Computed values

According to transition-state theory on ωB97M-V//r2SCAN+rVV10 with a CCSD(T) cluster correction, the reaction O-SiH3* + NH3 → O-SiH2(NH2)* + H2 (co-reactant's ligand exchange; following O-H* + SiH3(NiPr2) → O-SiH3* + HNiPr2; the grafted Si is bonded to one O of the surface) on silanol-terminated SiO2(101) in the α-cristobalite structure, αOH = 4.9 OH/nm² (single silanols only) (slab model with a 1.63 nm² lateral cell) (remark: r2SCAN+rVV10 missed its lab check on barriers; a higher saddle may lie on the way) has a common logarithm of the barrier-crossing frequency per free site, in s⁻¹, from the gas at 1 Torr and 100 °C of -11.0, a common logarithm of the barrier-crossing frequency per free site, in s⁻¹, from the gas at 1 Torr and 200 °C of -8.6, a common logarithm of the barrier-crossing frequency per free site, in s⁻¹, from the gas at 1 Torr and 300 °C of -7.1, a common logarithm of the barrier-crossing frequency per free site, in s⁻¹, from the gas at 1 Torr and 400 °C of -6.0, a log10[k(100 °C)/s⁻¹], starting from the adsorbed state of -9.0 and a log10[k(200 °C)/s⁻¹], starting from the adsorbed state of -5.0.

According to transition-state theory on ωB97M-V//r2SCAN+rVV10 with a CCSD(T) cluster correction, the etch step (*Si)SiCl3 + HCl(g) → *SiH + SiCl4(g) (HCl breaking the last Si-Si back bond) on Si(111) with one H bonded to every outermost Si atom (periodic surface cell, 1.15 nm² in area) (remark: r2SCAN+rVV10 missed its lab check on barriers) has a log10 of the gas-surface reaction rate per open site in s⁻¹ at 1 Torr and 25 °C, gas phase as the initial state of -35.2, a log10 of the gas-surface reaction rate per open site in s⁻¹ at 1 Torr and 250 °C, gas phase as the initial state of -19.0, a log10 of the gas-surface reaction rate per open site in s⁻¹ at 1 Torr and 600 °C, gas phase as the initial state of -10.2, a log10 of the kinetic constant in s⁻¹ for the adsorbed molecule passing over the barrier at 25 °C of -29.2 and a log10 of the kinetic constant in s⁻¹ for the adsorbed molecule passing over the barrier at 250 °C of -11.9.